Calculated properties

Calculations on an O atom (bonded to 1 In, 1 Ga and 2 Zn at 1.90 to 2.22 Å) in a-InGaZnO₄ at a low density of 4.75 g/cm³ (undefected host, quenched structure no. 3) with r²SCAN with semicore states (remark: such values missed their lab check; a learned potential made the glass) yield a quadrupole coupling C_Q of ¹⁷O of 1.99 MHz.